AlBaLiF$_6$ in #14; r²SCAN shifted to the HSE06 gap; energy at which direct absorption first reaches 1 per micrometre 10.05 eV; calculated excess of the optical onset over the energy gap 0.18 eV; energy at which direct absorption first reaches 10 per micrometre 10.64 eV; optical absorption coefficient for vertical transitions at a wavelength of 589 nm 0.00 per μm; ideal PCE at 0.5 μm absorber thickness (direct transitions only) 0.0 %
Hg$_2$SrRb$_3$F$_9$ in #164; r²SCAN shifted to the HSE06 gap; energy at which direct absorption first reaches 1 per micrometre 4.25 eV; calculated excess of the optical onset over the energy gap 0.30 eV; energy at which direct absorption first reaches 10 per micrometre 5.99 eV; optical absorption coefficient for vertical transitions at a wavelength of 589 nm 0.00 per μm; ideal PCE at 0.5 μm absorber thickness (direct transitions only) 0.0 %
ReNaRb$_2$O$_4$ in #82; r²SCAN shifted to the HSE06 gap; energy at which direct absorption first reaches 1 per micrometre 3.14 eV; calculated excess of the optical onset over the energy gap 0.21 eV; energy at which direct absorption first reaches 10 per micrometre 3.26 eV; optical absorption coefficient for vertical transitions at a wavelength of 589 nm 0.00 per μm; ideal PCE at 0.5 μm absorber thickness (direct transitions only) 2.5 %
Na2NdBiS4 in P2/m; r²SCAN shifted to the HSE06 gap (remark: 4f levels left out); energy at which direct absorption first reaches 1 per micrometre 3.00 eV; calculated excess of the optical onset over the energy gap 0.39 eV; energy at which direct absorption first reaches 10 per micrometre 3.62 eV; optical absorption coefficient for vertical transitions at a wavelength of 589 nm 0.00 per μm; ideal PCE at 0.5 μm absorber thickness (direct transitions only) 4.3 %
HfP$_4$S$_{12}$ in #88; r²SCAN shifted to the HSE06 gap; energy at which direct absorption first reaches 1 per micrometre 2.94 eV; calculated excess of the optical onset over the energy gap 0.07 eV; energy at which direct absorption first reaches 10 per micrometre 3.37 eV; optical absorption coefficient for vertical transitions at a wavelength of 589 nm 0.00 per μm; ideal PCE at 0.5 μm absorber thickness (direct transitions only) 4.8 %
ordered Na$_{0.75}$Li$_{0.25}$NO$_3$ in #155; r²SCAN shifted to the HSE06 gap; energy at which direct absorption first reaches 1 per micrometre 6.06 eV; calculated excess of the optical onset over the energy gap 1.05 eV; energy at which direct absorption first reaches 10 per micrometre 6.15 eV; optical absorption coefficient for vertical transitions at a wavelength of 589 nm 0.00 per μm; ideal PCE at 0.5 μm absorber thickness (direct transitions only) 0.0 %
C12H12O3SeW in P-1; r²SCAN+rVV10 shifted to the HSE06 gap; energy at which direct absorption first reaches 1 per micrometre 2.96 eV; calculated excess of the optical onset over the energy gap 0.03 eV; energy at which direct absorption first reaches 10 per micrometre 2.99 eV; optical absorption coefficient for vertical transitions at a wavelength of 589 nm 0.00 per μm; ideal PCE at 0.5 μm absorber thickness (direct transitions only) 3.6 %
magnesium telluride in #166; r²SCAN+rVV10 shifted to the HSE06 gap; energy at which direct absorption first reaches 1 per micrometre 3.52 eV; calculated excess of the optical onset over the energy gap 0.25 eV; energy at which direct absorption first reaches 10 per micrometre 4.19 eV; optical absorption coefficient for vertical transitions at a wavelength of 589 nm 0.00 per μm; ideal PCE at 0.5 μm absorber thickness (direct transitions only) 1.2 %